Pt-Sn-Bi compound Pt3SnBi5 [#10], (001) facet
functional: r2SCAN meta-GGA
WF: 4.01 eV

Ho-Tl compound Ho3Tl [#221], (221) facet
functional: r2SCAN meta-GGA
WF: 3.37 eV